- rhombohedral germanium telluride, +1% biaxial strain in the (0001) plane, other dimensions held: mBEEF calculated Eg 0.5 eV [experiment: unstrained GeTe (R3m): optical gap = 0.8 eV (crystalline, approximate absorption edge, probably Burstein-shifted above the true gap)]